Calculated properties

formula & space group & method & mean electron mass [m_e] \\
\hline
O$_4$SnTi & Pnc2, No. 30 & DFT (PBEsol) & 1.00 \\
In$_2$SSe & P6$_3$mc, No. 186 & PBEsol+D3 & 0.09 \\